monoclinic Y2Ni2Sn in P2/m, #10 was studied in HSE06, where its theoretical band gap equals 0.00 eV.

the tetragonal CaAl2Te4 (100) surface in P4/nbm, #125 (d_slab = 4.0 Å) was studied in HSE06, where its theoretical band gap equals 2.83 eV.

Within r²SCAN, orthorhombic TiNb2Ru6Al3 in Immm, #71 is found to have a theoretical band gap of 0.00 eV.

monoclinic Tl2HfBr2I4 in C2/m, #12 was studied in HSE03, where its theoretical band gap equals 2.86 eV.

An atomically thin sheet of rhombohedral ordered In0.875Ga0.125Se in R3m, #160 (2-layer-thick film) was studied in HSE06+D3, where its theoretical band gap equals 1.83 eV.

Within HSE06, a (110) film of TiCo2Si (about 8 Å thick, with Fe for the outermost Co) is found to have a theoretical band gap of 0.00 eV.

Within vdW-DF-cx, the orthorhombic ScTiNi (001) surface in Pnma, #62 (d_slab = 14.7 Å) is found to have a theoretical band gap of 0.00 eV.

Experimentally, SrFe2P2 (I4/mmm) has a band gap of 0 eV (a metal, no gap). Within HSE06, tetragonal SrFe2P2 in I4/mmm, #139 is found to have a theoretical band gap of 0.00 eV.

Within HSE06, tetragonal Ti7NbMo2Ni2 in I4mm, #107 is found to have a theoretical band gap of 0.00 eV.

tetragonal Sr4Pd4Au4As4Bi3Sb in I4mm, #107 was studied in HSE06, where its theoretical band gap equals 0.00 eV.

monoclinic Li2PbGeS3Se in Cm, #8 was studied in HSE03, where its theoretical band gap equals 2.57 eV.

the monoclinic LaPdCuSn2 (010) surface in P2_1/m, #11 (d_slab = 11.1 Å) was studied in HSE06, where its theoretical band gap equals 0.00 eV.

Within HSE06, monoclinic La3CuO6 in P2/m, #10 is found to have a theoretical band gap of 2.36 eV.

Within r²SCAN, Nb10Mo in C2/m is found to have a theoretical band gap of 0.00 eV.

orthorhombic ordered Cd0.6Zn0.4S0.6Se0.4 in Imm2, #44 was studied in r²SCAN, where its theoretical band gap equals 1.43 eV.

Within LDA (VWN), a film with its surfaces parallel to the (101) planes of BaMg (≈12-Å-thick layer) is found to have a theoretical band gap of 0.00 eV.

Within HSE06, the (100) surface of ZrPt7Ge2 in I4/mmm (6.0 Å film) is found to have a theoretical band gap of 0.00 eV.

Within HSE06, monoclinic ordered Mg0.4Cd0.6Se0.8Te0.2 in Cm, #8 is found to have a theoretical band gap of 1.64 eV.

Within HSE06, orthorhombic Y5ScRh3Pd3 in Imm2, #44 is found to have a theoretical band gap of 0.00 eV.

Within HSEsol, the (100) surface of AgCuAl2Te4 in I-42m (9.1 Å film) is found to have a theoretical band gap of 1.38 eV.

Within HSE06, the hexagonal ZrPtSi (10-10) surface in P-62m, #189 (d_slab = 20.8 Å) is found to have a theoretical band gap of 0.00 eV.

Within DD-r²SCANH, triclinic ordered Na0.75Li0.25H3Si2O6 in P1, #1 is found to have a theoretical band gap of 9.74 eV.

the tetragonal IrRhCoAl3 (110) surface in P4mm, #99 (d_slab = 4.2 Å) was studied in HSE06, where its theoretical band gap equals 0.00 eV.

Within HSE06, the (100) surface of CuInSn in P4/nmm (11.2 Å film) is found to have a theoretical band gap of 0.00 eV.